DFT results

With ωB97M-V//ωB97X-D3(BJ), we obtain for the gas-phase dissociation RhCp(NMe3)⁺ → RhCp⁺ + NMe3 (remark: not checked against measurements) a dissociation energy (T = 0 K) of 2.17 eV.
With PBE0-D3(BJ)//ωB97X-D3(BJ), we obtain for CH2FCF2(g) dissociating to CF2(g) and CH2F(g) (parent molecule: 1,1,2-trifluoroethyl radical) (remark: not checked against measurements) a D_0 of 2.62 eV.
Calculations on Cu self-diffusion along the Σ7 (321)[-111] symmetric tilt grain boundary in fcc Cu with r2SCAN (remark: this method missed its lab check) yield a vacancy formation energy of Cu of 0.35 eV and a Cu self-interstitial atom formation energy of 0.49 eV.
With PBEsol on rescaled r2SCAN geometries, we obtain for an O interstitial (O_i) in IrAl (space group Pm-3m, #221) (p(H2O) = p(H2) = 1 bar, assuming no compound formation) (remark: not checked against measurements; the real crystal is probably full of vacancies, unlike this ideal one) a base-10 logarithm of the solid solubility of oxygen at 100 °C in atoms per matrix atom of -46.3, a base-10 logarithm of the solid solubility of oxygen at 400 °C in atoms per matrix atom of -26.4 and a base-10 logarithm of the solid solubility of oxygen at 800 °C in atoms per matrix atom of -17.0.
With r2SCAN, we obtain for a near-interface As dangling bond in Al2O3/In0.5Ga0.5As(110) with two As-Ga back bonds and one As-In back bond (1.1 Å into the In0.5Ga0.5As from interface 2, the lower (110) face of In0.5Ga0.5As against Al2O3, total charge +1, reaction: As-H + H in a bond of the channel → bare As + H2) (remark: one path at one site in one model; the bonds that change differ from those named; the products have a lower arrangement; only H's modes are counted; not checked against measurements) a ΔZPE of the forward barrier for H of -0.060 eV, a ZPE(TS) − ZPE(initial state), D isotope of -0.042 eV, a change in reverse barrier height due to zero-point energy, H case of -0.093 eV, a zero-point vibrational energy correction to the reverse activation barrier, deuterium isotope of -0.066 eV, a zero-point energy of the products minus that of the reactants, with hydrogen of 0.033 eV and a reaction ZPE change, products minus reactants, with D of 0.023 eV.
With transition-state theory on rev-vdW-DF2//r2SCAN+rVV10, we obtain for tricarbonyl(trimethylenemethane)ruthenium adsorbed on a full inhibitor layer of pivalic acid (bound by tBuCOOH → C5H9O2* + ½ H2; 3.8 per nm²) on clean (0001) surface of ruthenium (slab cell with a surface area of 1.57 nm²) (remark: not checked against measurements; with estimated vibrations) a log10 of the molecular desorption rate constant in s⁻¹ at 150 °C of 12.9.
With transition-state theory on CCSD(T)//PBE0-D3(BJ) with Lindemann falloff, we obtain for the gas-phase reaction SiBr3N(CH3)2 → CH3NCH2 + SiHBr3 (remark: the same calculation in ωB97M-V missed its lab check on main-group rates) a log10 of the rate coefficient in s⁻¹ at 300 °C with N2 as bath gas at 100 Pa of -15.5.
Calculations on a free-standing 1.09 nm diameter [110] nanowire of Nb (space group Im-3m) (24 atoms per repeat, 300 K, current along the wire) with PBEsol on rescaled r2SCAN geometries (remark: not checked against measurements; functionals differ widely on its moments; the k-mesh may miscount a channel) yield a conductance in the ballistic limit of 10.9 G₀, a ballistic conductance normalised to cross-sectional area of 0.925 ×10¹⁵ S/m², a bulk-normalized ballistic conductance per area of 0.483 and a conductivity normalised by its bulk value at the same constant τ of 0.320.